homoepitaxial Ru adatom at the A step of Ru(0001) (square microfacet, Ta in every third edge site) by r2SCAN+rVV10 (remark: this method missed its lab check on barriers; the program warned about an electronic state; the slab's magnetism may be an artefact; the added element's arrangement is assumed) → activation energy for adatom hopping on the upper terrace 0.482 eV, step-down diffusion barrier via the hopping mechanism, relative to the upper-edge site 1.029 eV, additional step-edge barrier for hopping down, taken as descent saddle energy minus terrace saddle energy 0.443 eV, energy barrier for an adatom at the upper step edge to descend by exchange with a step-edge atom 0.431 eV, Ehrlich–Schwoebel barrier for exchange (step-descent saddle energy minus terrace saddle energy) -0.154 eV
single Cu adatom at an A-type step on Cu(111) with Mg in every other edge site by r2SCAN+rVV10 (remark: this method missed its lab check on barriers; the adatom is metastable, as it's lower once it enters or rearranges the surface; the added element's arrangement is assumed) → activation energy for adatom hopping on the upper terrace 0.073 eV, hop barrier for an adatom attached at the step's foot, moving along the step 0.413 eV, step-down diffusion barrier via the hopping mechanism, relative to the upper-edge site 0.702 eV, additional step-edge barrier for hopping down, taken as descent saddle energy minus terrace saddle energy 0.454 eV, energy barrier for an adatom at the upper step edge to descend by exchange with a step-edge atom 0.300 eV, Ehrlich–Schwoebel barrier for exchange (step-descent saddle energy minus terrace saddle energy) 0.052 eV
single Cu adatom at an A step (with a square microfacet) of Co(0001) by RPBE (remark: the same calculation in r2SCAN+rVV10 missed its lab check on barriers) → activation energy for adatom hopping on the upper terrace 0.067 eV, hop barrier for an adatom attached at the step's foot, moving along the step 0.261 eV, step-down diffusion barrier via the hopping mechanism, relative to the upper-edge site 0.446 eV, additional step-edge barrier for hopping down, taken as descent saddle energy minus terrace saddle energy 0.374 eV, energy barrier for an adatom at the upper step edge to descend by exchange with a step-edge atom 0.596 eV, Ehrlich–Schwoebel barrier for exchange (step-descent saddle energy minus terrace saddle energy) 0.524 eV
Cu monomer at a close-packed step on Ta(110) by PBEsol (remark: the same calculation in r2SCAN+rVV10 missed its lab check on barriers) → activation energy for adatom hopping on the upper terrace 0.351 eV, hop barrier for an adatom attached at the step's foot, moving along the step 0.373 eV, step-down diffusion barrier via the hopping mechanism, relative to the upper-edge site 0.643 eV, additional step-edge barrier for hopping down, taken as descent saddle energy minus terrace saddle energy 0.456 eV, energy barrier for an adatom at the upper step edge to descend by exchange with a step-edge atom 0.982 eV, Ehrlich–Schwoebel barrier for exchange (step-descent saddle energy minus terrace saddle energy) 0.796 eV
single Ir adatom at a B-type step on Ir(111) by PBEsol (remark: the same calculation in r2SCAN+rVV10 missed its lab check on barriers) → activation energy for adatom hopping on the upper terrace 0.405 eV, hop barrier for an adatom attached at the step's foot, moving along the step 1.027 eV, step-down diffusion barrier via the hopping mechanism, relative to the upper-edge site 0.410 eV, additional step-edge barrier for hopping down, taken as descent saddle energy minus terrace saddle energy -0.255 eV, energy barrier for an adatom at the upper step edge to descend by exchange with a step-edge atom 0.584 eV, Ehrlich–Schwoebel barrier for exchange (step-descent saddle energy minus terrace saddle energy) -0.081 eV
Cu monomer at a close-packed step on W(110) by r2SCAN+rVV10 (remark: this method missed its lab check on barriers; the slab's magnetism may be an artefact) → activation energy for adatom hopping on the upper terrace 0.317 eV, hop barrier for an adatom attached at the step's foot, moving along the step 0.406 eV, step-down diffusion barrier via the hopping mechanism, relative to the upper-edge site 0.518 eV, additional step-edge barrier for hopping down, taken as descent saddle energy minus terrace saddle energy 0.302 eV
a single Ta adatom at a close-packed step of Mo(110) by r2SCAN+rVV10 (remark: this method missed its lab check on barriers; the slab's magnetism may be an artefact) → activation energy for adatom hopping on the upper terrace 0.552 eV, hop barrier for an adatom attached at the step's foot, moving along the step 0.635 eV, step-down diffusion barrier via the hopping mechanism, relative to the upper-edge site 1.753 eV, additional step-edge barrier for hopping down, taken as descent saddle energy minus terrace saddle energy 1.646 eV, energy barrier for an adatom at the upper step edge to descend by exchange with a step-edge atom 0.684 eV, Ehrlich–Schwoebel barrier for exchange (step-descent saddle energy minus terrace saddle energy) 0.577 eV
single Ru adatom at an A step (with a square microfacet) of Ni(111) by r2SCAN+rVV10 (remark: this method missed its lab check on barriers) → activation energy for adatom hopping on the upper terrace 0.058 eV, hop barrier for an adatom attached at the step's foot, moving along the step 0.419 eV, step-down diffusion barrier via the hopping mechanism, relative to the upper-edge site 0.750 eV, additional step-edge barrier for hopping down, taken as descent saddle energy minus terrace saddle energy 0.778 eV, energy barrier for an adatom at the upper step edge to descend by exchange with a step-edge atom 0.180 eV, Ehrlich–Schwoebel barrier for exchange (step-descent saddle energy minus terrace saddle energy) 0.209 eV